Calculated properties

When TiAuIn (F-43m) is calculated with DFT (r2SCAN), the lattice constant a is 6.294 Å, the density ρ is 9.579 g/cc and the ⟨d_NN⟩ is 2.726 Å.
We ran DFT-PBEsol on red lead (Pb3O4) (Pbam) (+1.5% (100) biaxial strain) and found that its calculated E_g (direct) is 1.494 eV.
We ran RPA@r2SCAN on Al2Sr2O5 (C2/m) and found that its heat of formation is -3.21 eV/atom.
We ran PBE0+SOC on K2MgSiTe4 (I-4) and found that its calculated E_g (direct) is 2.990 eV.
When MgHfSb (P4/nmm) is calculated with DFT-PBEsol, the heat of formation is -0.47 eV/atom.
We ran DFT (r2SCAN) on BeCd2MgS4 (Pm) and found that its atomic volume is 21.7 Å^3/atom.
We ran DFT (r2SCAN) on ScCsS2O8 (P-3m1) (fixed RbScS2O8 cell) (remark: without LO-TO splitting) and found that its highest phonon wavenumber at q = 0 (without LO–TO splitting) is 1306 cm-1.
We ran hybrid DFT (HSE06) on GeTiO4 (Cc) (-2% (100) biaxial strain) (remark: without LO-TO splitting) and found that its highest phonon wavenumber at q = 0 (without LO–TO splitting) is 1041 cm-1.